First-principles data

With Stillinger-Weber (force field), we obtain for Hg3ZnSe2TeS (space group Pm) a S-wave velocity of the polycrystalline material of 1.637 km/s and a θD^el of 182.2 K.
Calculations on ThMn2Ge2 (space group I4/mmm) with GGA-PBEsol yield an elastic tensor component C13 of 102.5 GPa, an elastic tensor component C33 of 200.5 GPa, an elastic tensor component C44 of 95.27 GPa, a largest on-site spin moment of 1.883 μ_B and a ν_VRH of 0.300. Experiment gives ThMn2Ge2 (phase not stated) an ordered moment of 1.8 μB (for Mn, 80 K, approximate, common to the compound series, neutron diffraction).